- triclinic LaCuW₂O₈ (P1̄, #2), (100) face: r2SCAN meta-GGA adsorption energy of whole H2 in r2SCAN -0.22 eV
- hexagonal Nd₃GaC₃ (P6₃/m, #176): r2SCAN+D4 (remark: 4f levels left out) computed band gap 0.26 eV
- La2Co7 (R-3m): r2SCAN meta-GGA density 8.25 g/cm³, energy above competing phases 91 meV/atom, cohesive energy 4.49 eV/atom, states at Fermi level 0.90 per eV per atom
- orthorhombic BaGd₂NiO₅ (Immm, #71): r2SCAN+U+rVV10 density 7.81 g/cm³, energy above competing phases -5 meV/atom
- SiAs4Se8 (P-1): r2SCAN meta-GGA electronic permittivity by r2SCAN 6.99
- NaCl-type scandium phosphide: r2SCAN meta-GGA bulk modulus 103 GPa
- hexagonal KCdAs (P6₃/mmc, #194): r2SCAN meta-GGA net magnetic moment 0.00 μB per atom
- monoclinic VMoSi₄ (P2, #3): r2SCAN meta-GGA energy of the cheapest swap of two unlike atoms -0.08 eV
- orthorhombic W₃Mn₃B₄ (Amm2, #38), (001) face: r2SCAN meta-GGA surface energy 3.11 J/m²
- orthorhombic Ir₃Si₄ (Pnma, #62), (011) face: the study of adsorption in HSE06 (starting from r2SCAN's structures) adsorption energy of CO by HSE06 -1.262 eV
- monoclinic BaHg₁₂Cd₁₁O₂₄ (C2/m, #12): r2SCAN meta-GGA density 8.66 g/cm³, energy above competing phases 11 meV/atom, cohesive energy 2.74 eV/atom
- monoclinic Ge₂SiAs₃ (C2/m, #12): optB86b-vdW net magnetic moment 0.00 μB per atom
- bartelkeite (PbFeGe₃O₇(OH)₂·H₂O): r2SCAN+U volume 10.6 Å³ per atom
- tetragonal Fe₃₁Pd₃₂P (I4/mmm, #139): r2SCAN meta-GGA bulk modulus 176 GPa
- hexagonal Na₃Ca₃AlP₄ (P6₃mc, #186): r2SCAN meta-GGA electronic permittivity by r2SCAN 6.35
- orthorhombic La₂NBr₂F (Ibam, #72), gap: G0W0, wavelength: 589, thickness: 500: an independent-particle absorption spectrum (r2SCAN, shifted to G0W0's gap) computed height of the onset of absorption above the band gap 0.83 eV, refractive index at 589 nm 2.08, birefringence at 589 nm 0.061